DFT results

## VMnFe (space group P3m1)
r²SCAN results
Fermi-level DOS projected onto V 3d orbitals (per eV per V atom): 0.32
Fermi-level DOS projected onto Mn 3d orbitals (per eV per Mn atom): 0.28
Fermi-level DOS projected onto Fe 3d orbitals (per eV per Fe atom): 0.34

## La2CuGaAl6 (space group P4mm)
r²SCAN results
Fermi-level DOS projected onto La 5d orbitals (per eV per La atom): 0.39
Fermi-level DOS projected onto La 4f orbitals (per eV per La atom): 0.10
Fermi-level DOS projected onto Cu 3d orbitals (per eV per Cu atom): 0.051
Fermi-level DOS projected onto Ga 4s orbitals (per eV per Ga atom): 0.084
Fermi-level DOS projected onto Ga 4p orbitals (per eV per Ga atom): 0.22
Fermi-level DOS projected onto Al 3p orbitals (per eV per Al atom): 0.16

## MgAl2 (space group P63/mmc)
r²SCAN results
Fermi-level DOS projected onto Al 3p orbitals (per eV per Al atom): 0.29

## LaSc2Ag2 (space group P4/mbm)
r²SCAN results
Fermi-level DOS projected onto La 5d orbitals (per eV per La atom): 1.04
Fermi-level DOS projected onto La 4f orbitals (per eV per La atom): 0.082
Fermi-level DOS projected onto Sc 3d orbitals (per eV per Sc atom): 0.72
Fermi-level DOS projected onto Ag 4d orbitals (per eV per Ag atom): 0.050

## Ti4AuSi4 (space group C2/m)
r²SCAN results
Fermi-level DOS projected onto Ti 3d orbitals (per eV per Ti atom): 0.87
Fermi-level DOS projected onto Au 5d orbitals (per eV per Au atom): 0.12
Fermi-level DOS projected onto Si 3p orbitals (per eV per Si atom): 0.089

## Pt2CuZn4 (space group P21/c)
r²SCAN results
Fermi-level DOS projected onto Pt 5d orbitals (per eV per Pt atom): 0.15
Fermi-level DOS projected onto Cu 3d orbitals (per eV per Cu atom): 0.054
Fermi-level DOS projected onto Zn 3d orbitals (per eV per Zn atom): 0.007

## Hf2TiNbO (space group P4/mmm)
r²SCAN results
Fermi-level DOS projected onto Hf 5d orbitals (per eV per Hf atom): 0.61
Fermi-level DOS projected onto Ti 3d orbitals (per eV per Ti atom): 1.12
Fermi-level DOS projected onto Nb 4d orbitals (per eV per Nb atom): 0.83
Fermi-level DOS projected onto O 2p orbitals (per eV per O atom): 0.023

## Au5Zn2Al2 (space group C2/m)
r²SCAN results
Fermi-level DOS projected onto Au 5d orbitals (per eV per Au atom): 0.069
Fermi-level DOS projected onto Zn 3d orbitals (per eV per Zn atom): 0.006
Fermi-level DOS projected onto Al 3p orbitals (per eV per Al atom): 0.31

## A15 Zr3Au
r²SCAN results
Fermi-level DOS projected onto Zr 4d orbitals (per eV per Zr atom): 1.04
Fermi-level DOS projected onto Au 5d orbitals (per eV per Au atom): 0.11

## Mg2PtSn2 (space group P-1)
r²SCAN results
Fermi-level DOS projected onto Pt 5d orbitals (per eV per Pt atom): 0.21
Fermi-level DOS projected onto Sn 5s orbitals (per eV per Sn atom): 0.046
Fermi-level DOS projected onto Sn 5p orbitals (per eV per Sn atom): 0.52

## Mg6ZnIn3 (space group P21/m)
r²SCAN results
Fermi-level DOS projected onto Zn 3d orbitals (per eV per Zn atom): 0.006
Fermi-level DOS projected onto In 5s orbitals (per eV per In atom): 0.11
Fermi-level DOS projected onto In 5p orbitals (per eV per In atom): 0.47

## Ca3Au2Al3 (space group Pnma)
r²SCAN results
Fermi-level DOS projected onto Ca 3d orbitals (per eV per Ca atom): 0.51
Fermi-level DOS projected onto Au 5d orbitals (per eV per Au atom): 0.10
Fermi-level DOS projected onto Al 3p orbitals (per eV per Al atom): 0.74